{"formula": "W(110) (clean surface)", "case": "reaction [C3H2N2]H* + MoCl5 → [C3H2N2]MoCl4* + HCl at a full inhibitor layer of imidazole (bound by imidazole → C3H3N2* + ½ H2; 6.1 per nm²), 1.48 nm² slab cell, gas phase at 10 Pa", "xc": "transition-state theory on optB88-vdW//r2SCAN+rVV10", "remark": "not checked against measurements; each molecule is taken to wait as the bound ion; with estimated vibrations", "E_a,des of the gaseous product at 400 °C (Arrhenius) [eV]": 0.44, "log10(k_des/s⁻¹) of the gaseous product at 400 °C": 12.8}
{"formula": "bare TiN(100)", "case": "reaction Ir(acac)3 → IrC5H7O2* + C5H7O2* + C5H7O2* (in which further bonds part too; Ir(acac)3 = tris(acetylacetonato)iridium), 1.78 nm² cell, gas at 10 Pa", "xc": "transition-state theory on r2SCAN+rVV10", "remark": "this method missed its lab check on sticking probabilities; a structure isn't fully relaxed; other bonds change too", "decadic logarithm of the reverse reaction rate constant, k in s⁻¹, at 250 °C": -9.6}
{"formula": "chlorinated (-111) face of monoclinic-phase HfO2 with 2.3 singly coordinated and 6.9 bridging Cl ligands per nm²", "case": "reaction Cl* + RuO4 → RuO4Cl* (bound by one of its O in the place of that Cl), lateral cell area: 1.31 nm²", "xc": "ωB97M-V//r2SCAN+rVV10", "remark": "not checked against measurements; includes the strain of a crowded layer; its electronic state is in doubt", "reaction energy with the products still adsorbed, referenced to the separated reactants [eV]": 0.83}
{"formula": "SiOCH model surface of methylated a-SiO2 (2.8 Si-CH3/nm², 1.4 OH/nm²)", "case": "reaction O-[C3H9Si]* + Ni(dmap)2 → O-Ni(dmap)* + [C3H9Si]dmap (Ni(dmap)2 = bis(1-dimethylamino-2-propoxo)nickel) at a full inhibitor layer of (dimethylamino)trimethylsilane (bound by SiMe3(NMe2) + H* → SiC3H9* + C2H7N; 0.7 per nm²), 1.45 nm² slab cell, gas phase at 10 Pa", "xc": "transition-state theory on r2SCAN+rVV10", "remark": "not checked against measurements; an unconfirmed saddle; one patch of a glass that a learned potential made; the separated products may be too high; the slab may have a lower form; with estimated vibrations", "log10 of the net turnover frequency in s⁻¹ at 150 °C, neglecting competing reactions": -17.9, "log10 of the net turnover frequency in s⁻¹ at 250 °C, neglecting competing reactions": -14.7, "log10 of the net turnover frequency in s⁻¹ at 350 °C, neglecting competing reactions": -12.6}